According to HSE06 on r2SCAN geometries, an O atom (bonded to 2 In and 2 Ga at 1.93 to 2.46 Å) in amorphous In-Ga oxide (In:Ga = 2:1) (defect-free, quenched sample 6) (remark: such values missed their lab check; a learned potential made the glass) has a ¹⁷O quadrupole coupling constant (C_Q) of -4.50 MHz. According to HSE06 on r2SCAN geometries, an O atom (bonded to 2 In and 2 Zn at 1.98 to 2.35 Å) in non-crystalline In-Zn oxide of metal composition In:Zn = 1:2 (quenched, defect-free, sample ID 3) (remark: such values missed their lab check; a learned potential made the glass) has a ¹⁷O quadrupole coupling constant (C_Q) of 2.56 MHz. At the LAK on r2SCAN geometries level, an O atom (bonded to 3 Ga; 2.60 Å from the defect) at interstitial H (charge -1; as a hydroxyl; nearest metals Ga at 2.4 Å, Ga at 2.5 Å, Ga at 2.6 Å, Ga at 3.1 Å and Ga at 3.2 Å) in amorphous Ga-Zn oxide (Ga:Zn = 5:1) (remark: such values missed their lab check; a learned potential made the glass; metals trap two of the electrons; includes a lasting rearrangement of the glass) shows a ¹⁷O quadrupole coupling constant (C_Q) of 5.06 MHz. According to HSE06 on r2SCAN geometries, an O atom (bonded to 1 Ga and 3 Zn; 2.87 Å from the defect) at an O vacancy with one H 2.2 Å away (charge -1; as H on metal; the missing O was bonded to 1 In, 1 Ga and 2 Zn; the metals nearest to the vacant site are Ga at 1.7 Å, Zn at 1.8 Å, Zn at 2.3 Å, In at 2.4 Å and Zn at 2.9 Å) in InGaZnO₄ quenched into the amorphous state at 3 K ps⁻¹ (remark: such values missed their lab check; a learned potential made the glass; metals trap two of the electrons, and in HSE06 such forms are almost never as stable as charge +1) has a ¹⁷O quadrupole coupling constant (C_Q) of 2.27 MHz.